DFT results

amorphous SiO2 (low density), one triplet O2 molecule, at rest in the lowest-energy site of one cell, centered 3.15 Å from the nearest atom of the pristine glass, shortest O–O contact 3.11 Å by r2SCAN+rVV10 (remark: the glass is a bond-switching model; the search can miss sites where the gas takes an electron or reacts) => largest harmonic wavenumber of the guest species with the host immobilized 1640 cm⁻¹, harmonic wavenumber ν̃ of the 2nd highest guest mode in a rigid glass matrix 80 cm⁻¹, rigid-host harmonic frequency ω of guest mode 3 (in descending order of frequency) 60 cm⁻¹, 4th highest guest harmonic frequency in the frozen-host approximation 60 cm⁻¹, 5th highest guest harmonic frequency in the frozen-host approximation 40 cm⁻¹, 6th highest guest harmonic frequency in the frozen-host approximation 40 cm⁻¹